GGA-PBEsol gives a neutral Na vacancy in a sheet of Na2PdCl6 (36-atom cell, from the pure elements) an energy of formation of 4.86 eV.